Calculated properties

r2SCAN+rVV10 gives ScPdSi (space group Pnma) a net magnetic moment of 0.0 μB per atom.
r²SCAN predicts that orthorhombic Y2TiO5 (space group Pnma) has a net magnetic moment of 0.0 μB per atom.
r2SCAN+rVV10 predicts that TaNi5 (space group No. 65) has a net magnetic moment of 0.0 μB per atom.
HSE predicts that Rb3Li(O2)4 (space group I4/mmm) (remark: the magnetic order is undecided) has a net magnetic moment of 0.3 μB per atom.
r²SCAN predicts that ZnMoO4 (space group No. 13) has a net magnetic moment of 0.0 μB per atom.
r²SCAN gives Cd5TeSe4 (space group No. 160) a net magnetic moment of 0.0 μB per atom.
r²SCAN gives SrCaHf7O16 (space group No. 146) a net magnetic moment of 0.0 μB per atom.
HSE06+D3 predicts that InS (space group No. 194) has a net magnetic moment of 0.0 μB per atom.